{"formula": "strontium palladium bismuth antimonide Sr2Pd4BiSb3", "sg": "P-4m2, No. 115", "xc": "r2SCAN meta-GGA", "unscreened plasma energy of free electrons [eV]": 3.82, "least unscreened plasma energy over polarisations [eV]": 2.55, "lowest plasmon [eV]": 12.46, "plasmonic quality −ε1/ε2 at 633 nm": 1.0, "sunlight absorbed by an opaque piece [%]": 39, "daylight through a 10 nm film [%]": 57}
{"formula": "intermetallic HfNb2Mo8", "sg": "C2/m, No. 12", "xc": "r2SCAN meta-GGA", "unscreened plasma energy of free electrons [eV]": 6.31, "least unscreened plasma energy over polarisations [eV]": 5.55, "lowest plasmon [eV]": 11.01, "plasmonic quality −ε1/ε2 at 633 nm": 0.07, "sunlight absorbed by an opaque piece [%]": 33, "daylight through a 10 nm film [%]": 15}
{"formula": "intermetallic Ca2Pd", "sg": "Pnma, No. 62", "xc": "r2SCAN meta-GGA", "unscreened plasma energy of free electrons [eV]": 3.09, "lowest plasmon [eV]": 9.15, "plasmonic quality −ε1/ε2 at 633 nm": 1.1, "sunlight absorbed by an opaque piece [%]": 38, "daylight through a 10 nm film [%]": 48, "width of hyperbolic range [eV]": 0.00}
{"formula": "intermetallic Y2CuIn", "sg": "Fm-3m, No. 225", "xc": "r2SCAN meta-GGA", "unscreened plasma energy of free electrons [eV]": 2.88, "lowest plasmon [eV]": 12.31, "sunlight absorbed by an opaque piece [%]": 48, "daylight through a 10 nm film [%]": 30, "mean interband ε2 from 800 to 2500 nm": 31}
{"formula": "La2Mg3Co2Al", "sg": "Cm", "xc": "r2SCAN meta-GGA", "unscreened plasma energy of free electrons [eV]": 3.09, "least unscreened plasma energy over polarisations [eV]": 2.71, "lowest plasmon [eV]": 12.02, "sunlight absorbed by an opaque piece [%]": 44, "daylight through a 10 nm film [%]": 23, "width of hyperbolic range [eV]": 0.00}
{"formula": "Ba2AgZn", "sg": "P4/mmm", "xc": "r2SCAN meta-GGA", "unscreened plasma energy of free electrons [eV]": 4.71, "least unscreened plasma energy over polarisations [eV]": 4.65, "lowest plasmon [eV]": 8.57, "plasmonic quality −ε1/ε2 at 633 nm": 0.23, "sunlight absorbed by an opaque piece [%]": 43, "daylight through a 10 nm film [%]": 46}
{"formula": "intermetallic FeCo6Zn", "sg": "P-6m2, No. 187", "xc": "r2SCAN meta-GGA", "unscreened plasma energy of free electrons [eV]": 5.36, "least unscreened plasma energy over polarisations [eV]": 5.13, "lowest plasmon [eV]": 12.39, "plasmonic quality −ε1/ε2 at 633 nm": 0.23, "sunlight absorbed by an opaque piece [%]": 30, "daylight through a 10 nm film [%]": 16}
{"formula": "intermetallic Fe9Rh7", "sg": "Pm-3m, No. 221", "xc": "r2SCAN meta-GGA", "unscreened plasma energy of free electrons [eV]": 5.14, "lowest plasmon [eV]": 8.64, "sunlight absorbed by an opaque piece [%]": 40, "daylight through a 10 nm film [%]": 15, "mean interband ε2 from 800 to 2500 nm": 29}